DFT results

[PBEsol] Fe₉Al₂Ge (P3̄m1): average volume per atom = 12 Å3/atom
[LDA] Ca8Cu (Fm-3m) (remark: doubtful: it includes the strain energy of another functional's geometry): E_form = 0.0 eV/atom